Calculated properties

* tetragonal Ba2Cu3O6Y(101) surface, 11.1 Å slab: DFT (r2SCAN) surface energy per unit area 1.08 J/m²
* Ge2PbSi in R3m: PET-OMat-S (machine-learned potential) wavenumber of the lowest-lying optical phonon at the Brillouin zone centre (negative if imaginary) 39.89 cm-1